## Pd₅Te₂(201̄) slab [C2/m]
RPBE results
E_ad of H using RPBE: -0.22 eV
DFT-RPBE OOH adsorption energy: 4.093 eV
H adsorption energy minus OOH adsorption energy (RPBE): -4.31 eV